Simulation summary

Crystal & Symmetry & Case & Method & Remark & Surface energy [J/m2] \\
\hline
SrAg2Al2 & I4/mmm & (100) slab, 6.5-Å-thick slab & rev-vdW-DF2 & doubtful: it includes the strain energy of another functional's geometry & 0.99 \\
PdAg2 & Pnma & (001) slab, 18.1-Å-thick slab & optB88-vdW & doubtful: it includes the strain energy of another functional's geometry & 1.20 \\